Calculated properties

PBEsol run on Hf3Zr2N5 (space group R-3m), Sc substituting for Zr, 25% Sc finished: density of states within about 0.4 eV of the Fermi energy = 0.295 states/eV per atom
PW91 run on monoclinic HfZr2TiSi4 (space group Pm), niobium dopant on a zirconium site (site 1 of 2), dopant: Nb, 25% finished: density of states within about 0.4 eV of the Fermi energy = 0.379 states/eV per atom
r2SCAN run on trigonal Ga4Al2N5P (space group P3m1), neutral aluminum vacancy defect (site 2 of 2), 36-site supercell finished: density of states within about 0.4 eV of the Fermi energy = 0.143 states/eV per atom
revTPSS run on hexagonal Si2CGe (space group P6_3mc), nitrogen dopant on a carbon site, sublattice concentration 1/8 finished: density of states within about 0.4 eV of the Fermi energy = 0.209 states/eV per atom